Calculated properties

PdPtZr₆ (space group Pm3̄, no. 200), neutral Zr-on-Pd antisite, 32-atom supercell; r2SCAN+rVV10; density of states within about 0.4 eV of the Fermi level 1.101 states/eV per atom
PdCs₂S₂ (space group Immm, no. 71), (010) facet, t_film = 11.0 Å; HSE06; calculated smallest direct gap 1.780 eV
InCdRbCl₆ (space group P312, no. 149), neutral Cl interstitial, 27-site supercell, all Δμ = 0 relative to the elemental phases; r2SCAN+D4 (remark: doubtful: it includes the strain energy of another functional's geometry); formation energy 0.61 eV
Ta₄Ca₄SO₁₃ (space group Pmm2, no. 25), intermediate defect pair; HSE06; calculated widest gap near the Fermi level 2.508 eV; calculated gap between filled and empty levels 2.508 eV; interaction energy of the pair (negative for attraction) -2.258 eV
Ga₂BP₃ (space group Cm, no. 8); HISS; electron effective mass 0.30 m_e
MoWO₆ (space group Pm, no. 6), 2D sheet, 1 ML; GW (G₀W₀@r2SCAN); calculated band gap 3.22 eV
AlCuPt, (110)-oriented film, thickness of about 8 Å, with substitution of the outermost Cu by Co; r2SCAN+SOC (remark: doubtful); work function 4.53 eV
RhBa₂ (space group P3̄m1, no. 164), neutral Rh vacancy, 27-atom supercell; r2SCAN; density of states within about 0.4 eV of the Fermi level 0.663 states/eV per atom
CrCa₂SbO₆ (space group P2₁/c, no. 14), (010) facet, t_film = 8.3 Å; HSE06; magnetic moment 0.17 μB/atom
YFeIrSi2 (space group I-4m2); SevenNet-l3i5 (machine-learned potential) (remark: without LO-TO splitting); highest zone-center phonon 403 cm-1
SrHOI (space group Pnma), (010) surface, 8.4 Å film; HSE06; calculated band gap 4.51 eV
Nb₅Ba₂O₉ (space group P4/mmm, no. 123), substitutional Ra on the Ba site, 1 out of 4; r2SCAN; lattice constant a 4.184 Å; lattice constant c 12.28 Å; mean distance from the doped site to its 12 nearest neighbours 2.936 Å; change in volume per atom 0.558 %